Simulation summary

According to r2SCAN+rVV10, the etch step *TiCl + HCl(g) → *TiCl-Cl + H (on 1 O) (HCl splitting its H-Cl bond; once the site has reacted with 1 HCl) on bare tetragonal SrTiO3(001), TiO2-ended (1.21 nm² cell) (remark: the saddle covers only a later part of the step; the saddle may be that of another motion) has a net Bader charge on the reacting Ti atom at the saddle point of 2.27 e, a net Bader charge on the reacting O atom at the saddle point of -1.25 e, a net Bader charge on the reacting Cl atom at the saddle point of -0.28 e and a net Bader charge on the reacting H atom at the saddle point of 0.32 e.